Computed values

Q: What does DFT-PBEsol give for CrRu3 (P63/mmc)?
A: The volume per atom is 12.9 Å^3/atom.

Task: estimate the Boltzmann equation in r2SCAN, with Sr's mass set to 19 result for α-SrSiO3 (temperature: 300, mass of: Sr, mass: 19.0).
Answer: Tr(κph)/3 at T = 300 K from the phonon Boltzmann equation at the r2SCAN level, with one atomic species assigned a different mass 3.95 W/m-K, phonon thermal conductivity κph in the highest-κ direction at 300 K, from the Boltzmann equation with r2SCAN and a modified mass for one element 4.76 W/m-K, lattice thermal conductivity along the least conductive direction at 300 K (BTE, r2SCAN, one element's atomic mass modified) 3.53 W/m-K, ratio of κph along the most conductive direction to that along the least conductive at 300 K with one element assigned a different mass (Boltzmann transport, r²SCAN meta-GGA) 1.35, mean phonon thermal conductivity of the isotopically pure crystal at 300 K from the Boltzmann transport equation in r2SCAN, with the mass of one element altered 3.96 W/m-K and average frequency-normalised phonon broadening at 300 K from Boltzmann transport in r2SCAN with a modified mass for one element 3.12 %